Simulation summary

SiPNCl$_{6}$ (P1) by r²SCAN+D4 => atomic volume 26.6 Å³/atom
PdNb$_{2}$S$_{4}$ (Pbam) by r²SCAN+rVV10 => formation energy per atom -0.73 eV atom⁻¹
Na$_{2}$LaBiS$_{4}$ (I$\bar{4}$m2) by rev-vdW-DF2 => atomic volume 24.1 Å³/atom
AlCrF$_{6}$ (R$\bar{3}$) by r²SCAN+U => shear modulus G 56.1 GPa, Young's modulus E 117 GPa
W$_{2}$MoSi$_{6}$ (C2/m) by DFT (PBE) => net magnetic moment μ 0.00 μB per atom
B9 Cu1 I1 N9 (P-6) by DD-r²SCANH with spin-orbit coupling => calculated band-gap energy 3.77 eV
NiMnO$_{2}$(OH)$_{2}$ (P2$_{1}$) by r²SCAN+U => bulk modulus B$_{0}$ 164 GPa
NaSc2Ti2O4 (P-3m1) by r2SCAN meta-GGA => density 4.31 g/cc, energy relative to the most stable decomposition products 85 meV/atom, cohesive energy per atom 6.04 eV atom⁻¹, electronic density of states at the Fermi level N(E$_{F}$) 0.21 per eV per atom